Task: estimate the DFT-LDA result for a (110) film of CuGaTe2 (about 8 Å thick, with Se for the outermost Te).
Answer: electron affinity (EA) 4.05 eV

Task: estimate the DFT-LDA result for a sheet of WSTe [Pmma] (1 layer).
Answer: electron affinity (EA) 3.69 eV

Task: estimate the r²SCAN+rVV10 result for RbNbCl₆(112̄0) surface [R3̄m] (14.4 Å thin film).
Answer: electron affinity (EA) 5.32 eV

Task: estimate the optB88-vdW result for the (001) surface of Sr3SeTe2 [Immm] (13.8 Å film).
Answer: electron affinity (EA) 2.38 eV

Task: estimate the r²SCAN+rVV10 result for an ultrathin sheet of PdSeICl [P1̄] (2 layers thick) (remark: doubtful: the cells may differ in a second way, such as a distortion that only some of them made, so their differences needn't come from the stated change).
Answer: electron affinity (EA) 4.83 eV

Q: What does r2SCAN meta-GGA give for SrNi₂P₂(100) surface [I4/mmm] (3.9 Å thin film)?
A: The electron affinity (EA) is 4.59 eV.

Q: What does DFT-LDA give for an ultrathin sheet of ruthenium diselenide [C2/m] (layer number N = 1)?
A: The electron affinity (EA) is 4.58 eV.

Q: What does HSE06 hybrid DFT give for InGa₂As₂Sb(010) surface [Cm] (10.5 Å thin film)?
A: The electron affinity (EA) is 3.85 eV.

Q: What does HSE06 hybrid DFT give for Sn₃Ge₂Si(010) surface [Cm] (8.6 Å film with H-terminated surfaces) (remark: doubtful: this k-mesh is coarse for a metal)?
A: The electron affinity (EA) is 3.27 eV.

Q: What does r²SCAN+SOC give for Cu₂SnS₂Se(110) surface [Cmc2₁] (5.8 Å thin film)?
A: The electron affinity (EA) is 4.40 eV.

Q: What does HSE06+D3 give for an ultrathin sheet of YInI₆ [C2] (layer number N = 1)?
A: The electron affinity (EA) is 4.40 eV.

Task: estimate the TASK result for the (110) surface of CaGaI3 [C2/m] (19.4 Å film).
Answer: electron affinity (EA) 1.84 eV

Q: What does DFT-LDA give for Ga₂AlAs₃(010) surface [Cc] (3.5 Å thin film)?
A: The electron affinity (EA) is 3.75 eV.

Q: What does vdW-DF-cx give for the (001) surface of ScAgSe2 [P212121] (19.6 Å film)?
A: The electron affinity (EA) is 4.76 eV.

Task: estimate the HISS result for the (001) surface of Hf2TiO6 [P42/mnm] (4.7 Å film).
Answer: electron affinity (EA) 1.53 eV

Task: estimate the HSE12 result for SrY₂Te₄(110) surface [Cmcm] (8.3 Å thin film).
Answer: electron affinity (EA) 3.27 eV